First-principles data

Formula  Symmetry  Case  observed  Theory  Result
trigonal HfPtS₃Te  P3m1, #156  -  -  r2SCAN+rVV10  softest optical mode frequency at q = 0 (negative if unstable) 22.76 cm-1
cubic AlB₃N₄  P4̄3m, #215  -3% uniaxial strain parallel to [111]  -  DFT-PBEsol  softest optical mode frequency at q = 0 (negative if unstable) 448.8 cm-1; mean κ_lat (T = 300 K) 158.4 W/m·K; phonon thermal conductivity perpendicular to the c-axis at 300 K 148.9 W/m·K; lattice thermal conductivity in the c direction at 300 K 177.6 W/m·K; direction-averaged lattice contribution to the thermal conductivity at 300 K with every element isotopically pure 167.2 W/m·K
V4N2PAs  P-6m2  -  -  DFT-PBEsol  softest optical mode frequency at q = 0 (negative if unstable) 121.5 cm-1; phonon-limited basal-plane resistivity at 300 K 34.68 μΩ·cm; phonon contribution to the c-axis resistivity at 300 K 43.86 μΩ·cm; e-ph coupling constant 0.658; electron mean free path (EMFP) at 300 K 2.988 nm
orthorhombic Y₂PdAg  Amm2, #38  -  -  DFT (r2SCAN)  softest optical mode frequency at q = 0 (negative if unstable) 87.06 cm-1
monoclinic Pb₄P₂IBr  P2/m, #10  lattice fixed to that of Ba₄P₂IBr  -  DFT-PBEsol  softest optical mode frequency at q = 0 (negative if unstable) -65.93 cm-1
orthorhombic Pt₅Pd  Cmmm, #65  -  -  PET-MAD-S 1.6 (machine-learned potential)  softest optical mode frequency at q = 0 (negative if unstable) 93.10 cm-1
BaZn3Ga  I4mm  -  -  DFT-PBEsol  softest optical mode frequency at q = 0 (negative if unstable) 59.31 cm-1
CGe2Si5  Pmm2  -  -  DFT (r2SCAN)  softest optical mode frequency at q = 0 (negative if unstable) 90.90 cm-1
cubic trinickel silicide  Pm3̄m, #221  [110]–[001] shear strain: +4.5%  -  BEEF-vdW  softest optical mode frequency at q = 0 (negative if unstable) 179.1 cm-1
Cr2S3Se  P3m1  at 6 GPa  -  r2SCAN+D3(BJ)  softest optical mode frequency at q = 0 (negative if unstable) 46.95 cm-1
CsSnH  Ama2  +1.5% shear strain between [010] and [100]  -  DFT (r2SCAN)  softest optical mode frequency at q = 0 (negative if unstable) 38.47 cm-1
trigonal Ba₂Ca₂O₂SeTe  P3m1, #156  -  -  DFT (r2SCAN)  softest optical mode frequency at q = 0 (negative if unstable) 49.50 cm-1; average electronic part of the relative permittivity 4.062; polarization-averaged long-wavelength refractive index 2.015; birefringence (n_e − n_o) -0.019
orthorhombic sulfur dioxide  P2₁2₁2₁, #19  -  -  r2SCAN+D3(BJ)  softest optical mode frequency at q = 0 (negative if unstable) 53.94 cm-1
tetragonal NbAg₄  I4/m, #87  -3% (001) biaxial strain  -  DFT-PBEsol  softest optical mode frequency at q = 0 (negative if unstable) 121.6 cm-1
2H-WTe2  P63/mmc  -  -  r2SCAN+rVV10  softest optical mode frequency at q = 0 (negative if unstable) 21.68 cm-1; mean κ_lat (T = 300 K) 19.31 W/m·K; phonon thermal conductivity perpendicular to the c-axis at 300 K 27.68 W/m·K; direction-averaged lattice contribution to the thermal conductivity at 300 K with every element isotopically pure 19.93 W/m·K
tetragonal BeZn₃Te₄  P4̄m2, #115  -1.2% (100) biaxial strain  -  DFT (r2SCAN)  softest optical mode frequency at q = 0 (negative if unstable) 50.80 cm-1; average electronic part of the relative permittivity 7.589; polarization-averaged long-wavelength refractive index 2.755
Zr3N2  R-3m  -  -  hybrid DFT (HSE06)  softest optical mode frequency at q = 0 (negative if unstable) 104.9 cm-1
HfPtPdAu  I-4m2  -  -  DFT-PBEsol  softest optical mode frequency at q = 0 (negative if unstable) 109.4 cm-1
scrutinyite-type tin dioxide  -  -  SnO2 (P42/mnm): thermal conductivity 0.295 W/(cm K) (ceramic, 314.6 K, 98 wt% SnO2, bulk density 6.62 g/cm3)  DFT (r2SCAN)  softest optical mode frequency at q = 0 (negative if unstable) 144.4 cm-1; mean κ_lat (T = 300 K) 27.64 W/m·K; direction-averaged lattice contribution to the thermal conductivity at 300 K with every element isotopically pure 28.67 W/m·K
cubic TiRu₂Ge  Fm3̄m, #225  [110]–[001] shear strain: +3.6%  -  hybrid DFT (HSE06)  softest optical mode frequency at q = 0 (negative if unstable) 195.4 cm-1
MgPd3Au2  P-3m1  -  -  PET-OMat-S (machine-learned potential)  softest optical mode frequency at q = 0 (negative if unstable) 69.35 cm-1
hexagonal BaCuSb  P6̄m2, #187  -  -  DFT (LDA)  softest optical mode frequency at q = 0 (negative if unstable) 91.49 cm-1
orthorhombic BAl₃P₃As  Pmm2, #25  -  -  GFN1-xTB (tight binding)  softest optical mode frequency at q = 0 (negative if unstable) 55.58 cm-1
trigonal NaGaSe₂  P3̄m1, #164  -  -  hybrid DFT (HSE06)  softest optical mode frequency at q = 0 (negative if unstable) 104.6 cm-1